Computed values

crystal  symmetry  method  remark  net magnetization [μB/atom]
FeCo2Al3  P4/mmm  LDA  -  0.07
Ti6V6Cr2Cu  Fmmm  r2SCAN  doubtful  0.43